{"formula": "Mg2Zr3O8", "sg": "C2/m", "xc": "DFT-PBEsol", "formation energy [eV per atom]": -3.17}
{"formula": "BaSr3O3", "sg": "Ima2", "xc": "DFT-HSE06", "formation energy [eV per atom]": -2.19}
{"formula": "ordered Sn0.5Ge0.5S2", "sg": "P-42c", "xc": "DFT-PBEsol", "formation energy [eV per atom]": -0.34}
{"formula": "CAsF5N2OTe2", "sg": "P21/c", "xc": "N12", "remark": "doubtful: it includes the strain energy of another functional's geometry", "formation energy [eV per atom]": -1.03}
{"formula": "LiCrTe2", "sg": "P-3m1", "xc": "WC", "formation energy [eV per atom]": -0.51}
{"formula": "Pt5Ag", "sg": "P4/mmm", "xc": "DFT-r2SCAN", "formation energy [eV per atom]": 0.00}
{"formula": "K2Ge2H4ICl", "sg": "Pm", "xc": "DFT-PBEsol", "formation energy [eV per atom]": -0.45}
{"formula": "TaSnSe2", "sg": "P63/mmc", "xc": "rev-vdW-DF2", "formation energy [eV per atom]": -0.65}
{"formula": "Ag2HgSiS2Se2", "sg": "C2", "xc": "vdW-DF3-opt2", "remark": "doubtful: it includes the strain energy of another functional's geometry", "formation energy [eV per atom]": -0.30}
{"formula": "Sr2Mg2ZnAu3In4", "sg": "Cm", "xc": "DFT-PBEsol", "formation energy [eV per atom]": -0.46}
{"formula": "In3Ga3P5As", "sg": "P3m1", "xc": "DFT-PBEsol", "formation energy [eV per atom]": -0.26}
{"formula": "Sr4In2Ge2BiAs", "sg": "Pm", "xc": "WC", "remark": "doubtful: it includes the strain energy of another functional's geometry", "formation energy [eV per atom]": -0.72}
{"formula": "BaScGeF", "sg": "P4/nmm", "xc": "SG4", "formation energy [eV per atom]": -1.82}
{"formula": "SrCd2As2", "sg": "P-3m1", "xc": "MS2", "remark": "doubtful: it includes the strain energy of another functional's geometry", "formation energy [eV per atom]": -0.64}
{"formula": "Sc3PSe2", "sg": "C2/c", "xc": "MACE-MPA-0 (machine-learned potential)", "formation energy [eV per atom]": -1.64}
{"formula": "Zr2TaCu3", "sg": "P4/mmm", "xc": "PET-OMat-S (machine-learned potential)", "formation energy [eV per atom]": -0.01}
{"formula": "WO3", "sg": "P21/c", "xc": "DFT-r2SCAN", "formation energy [eV per atom]": -2.31, "observed": "WO3 (monoclinic, P21/c): formation enthalpy -842.7 kJ/mol (298 K)"}
{"formula": "TiPt3Al5", "sg": "Imm2", "xc": "DFT-r2SCAN", "formation energy [eV per atom]": -0.93}
{"formula": "ordered Zr0.5Ti0.5PdCuAl", "sg": "P-4m2", "xc": "TPSS", "remark": "doubtful: it includes the strain energy of another functional's geometry", "formation energy [eV per atom]": -0.56}
{"formula": "Nb2W2CN2", "sg": "P1", "xc": "DFT (LDA)", "remark": "doubtful: it includes the strain energy of another functional's geometry", "formation energy [eV per atom]": -0.83}
{"formula": "CaAg2AlSe4", "sg": "I222", "xc": "DFT-r2SCAN", "formation energy [eV per atom]": -0.91}
{"formula": "Ti2Co3Sn2", "sg": "R3m", "xc": "BEEF-vdW", "remark": "doubtful: it includes the strain energy of another functional's geometry", "formation energy [eV per atom]": -0.34}
{"formula": "ordered Sn0.375Ge0.25Si0.375", "sg": "P3m1", "xc": "MACE-MPA-0 (machine-learned potential)", "formation energy [eV per atom]": 0.13}
{"formula": "Fe3CuPtNi7", "sg": "Pmmm", "xc": "r2SCAN+rVV10", "formation energy [eV per atom]": -0.13}